Relaxed structures from a DFT study of these cases:
- Ir in place of one Al atom in the top plane of the Al/Ir-terminated IrAl(110) surface
- Ir in place of one Al atom 2.2 Å below the Al/Ir-terminated IrAl(110) surface
- Ir in place of one Al atom 4.4 Å below the Al/Ir-terminated IrAl(110) surface

They can include metastable forms, forms that only their symmetry keeps from distorting, and reference structures, such as a clean host or a free molecule. Many lattices were held, and may come from another functional. Learned potentials proposed many of the starting structures, and made any amorphous part.

A slab (23 Al and 25 Ir atoms), relaxed in rev-vdW-DF2 with the first 16 atoms held:
48
Lattice="7.3646 0 0 -2.4549 6.9434 0 0 0 24.1" pbc="T T F"
Al 3.682 0 5.5
Ir 6.137 0.868 5.5
Al 1.227 1.736 5.5
Ir 3.682 2.604 5.5
Al -1.227 3.472 5.5
Ir 1.227 4.34 5.5
Al 3.682 5.207 5.5
Ir -1.227 6.075 5.5
Al 0 0 7.626
Ir 2.455 0.868 7.626
Al 4.91 1.736 7.626
Ir 0 2.604 7.626
Al 2.455 3.472 7.626
Ir 4.91 4.34 7.626
Al 0 5.207 7.626
Ir 2.455 6.075 7.626
Al 3.683 -0.001 9.736
Al 1.228 1.735 9.738
Ir 3.684 2.602 9.749
Al -1.227 3.471 9.736
Ir 1.227 4.34 9.749
Al 3.682 5.207 9.738
Ir 6.14 0.866 9.757
Ir -1.229 6.077 9.757
Al 0.002 0 11.911
Ir 2.461 0.868 11.857
Al 4.915 1.733 11.892
Ir 0.001 2.608 11.857
Al 2.457 3.471 11.882
Ir 4.912 4.335 11.858
Al -0.002 5.21 11.892
Ir 2.453 6.075 11.858
Al 3.685 0.001 14.032
Ir 6.121 0.883 13.963
Al 1.22 1.722 14.023
Ir 3.671 2.614 13.958
Al -1.225 3.473 14.032
Ir 1.244 4.33 13.958
Al 3.695 5.222 14.023
Ir -1.206 6.063 13.964
Ir 2.419 0.822 16.029
Ir -0.028 2.551 16.029
Ir 4.946 4.397 16.029
Ir 2.501 6.127 16.029
Ir 2.459 3.475 16.245
Al 0.005 0.002 16.255
Al 4.807 1.814 16.323
Al 0.111 5.135 16.323

A slab (23 Al and 25 Ir atoms), relaxed in rev-vdW-DF2 with the first 16 atoms held:
48
Lattice="7.3646 0 0 -2.4549 6.9434 0 0 0 24.1" pbc="T T F"
Al 3.682 0 5.5
Ir 6.137 0.868 5.5
Al 1.227 1.736 5.5
Ir 3.682 2.604 5.5
Al -1.227 3.472 5.5
Ir 1.227 4.34 5.5
Al 3.682 5.207 5.5
Ir -1.227 6.075 5.5
Al 0 0 7.626
Ir 2.455 0.868 7.626
Al 4.91 1.736 7.626
Ir 0 2.604 7.626
Al 2.455 3.472 7.626
Ir 4.91 4.34 7.626
Al 0 5.207 7.626
Ir 2.455 6.075 7.626
Ir 6.134 0.867 9.748
Al 1.234 1.731 9.732
Ir 3.683 2.6 9.748
Al -1.228 3.471 9.736
Ir 1.226 4.342 9.748
Al 3.676 5.211 9.732
Ir -1.225 6.074 9.748
Al 1.227 6.942 9.751
Ir 0.011 2.595 11.839
Ir 4.899 4.346 11.839
Ir 2.455 0.867 11.86
Al 4.92 1.748 11.921
Al 2.455 3.47 11.887
Al -0.009 5.193 11.922
Ir 2.455 6.075 11.86
Al -2.455 6.942 11.887
Ir 6.142 0.835 13.962
Ir 3.653 2.596 13.961
Ir 1.26 4.346 13.961
Ir -1.23 6.106 13.962
Al 1.182 1.768 14.061
Ir -1.226 3.471 14.104
Al 3.729 5.174 14.061
Al 1.228 6.943 14.051
Ir 2.439 0.88 16.046
Ir 2.475 6.063 16.046
Ir 0.055 2.566 16.141
Ir 4.859 4.377 16.141
Al 4.915 1.74 16.266
Al -0.001 5.203 16.266
Al 0.002 0 16.402
Al 2.457 3.472 16.402

A slab (23 Al and 25 Ir atoms), relaxed in rev-vdW-DF2 with the first 16 atoms held:
48
Lattice="7.3646 0 0 -2.4549 6.9434 0 0 0 24.1" pbc="T T F"
Al 3.682 0 5.5
Ir 6.137 0.868 5.5
Al 1.227 1.736 5.5
Ir 3.682 2.604 5.5
Al -1.227 3.472 5.5
Ir 1.227 4.34 5.5
Al 3.682 5.207 5.5
Ir -1.227 6.075 5.5
Al 0 0 7.626
Ir 2.455 0.868 7.626
Al 4.91 1.736 7.626
Ir 0 2.604 7.626
Al 2.455 3.472 7.626
Ir 4.91 4.34 7.626
Al 0 5.207 7.626
Ir 2.455 6.075 7.626
Al 3.682 0 9.743
Ir 6.12 0.88 9.732
Al -1.227 3.471 9.743
Ir -1.21 6.063 9.732
Al 1.219 1.723 9.771
Ir 3.678 2.606 9.754
Ir 1.232 4.336 9.754
Al 3.691 5.22 9.772
Ir 2.494 0.886 11.887
Al 4.952 1.705 11.922
Ir 0.005 2.646 11.887
Al 2.455 3.471 11.921
Ir 4.905 4.295 11.888
Al -0.043 5.237 11.922
Ir 2.415 6.056 11.888
Ir -2.455 6.942 11.928
Ir 6.117 0.882 14.039
Ir 3.682 2.603 13.993
Ir 1.227 4.339 13.993
Ir -1.207 6.06 14.039
Al 1.22 1.725 14.072
Al 6.137 3.471 14.089
Al 3.689 5.216 14.072
Al 1.227 6.942 14.089
Ir 2.462 0.869 16.084
Ir -0.001 2.61 16.084
Ir 4.911 4.333 16.084
Ir 2.449 6.073 16.084
Al 0 -0.001 16.332
Al 2.455 3.471 16.331
Al 4.886 1.752 16.377
Al 0.024 5.19 16.376
